DFT results

[DFT (LDA)] Sc-doped polar orthorhombic Hf₀.₅Zr₀.₅O₂ (Pca2₁) with Sc on 6.25% of cation sites and charge-compensating vacancies on 1.56% of O sites, (001) film, ε_xx = ε_yy = +2%, single SQS cell (Hf₁₅Zr₁₅Sc₂O₆₃) (remark: not checked against measurements): calculated band gap (counting any defect levels) = 3.43 eV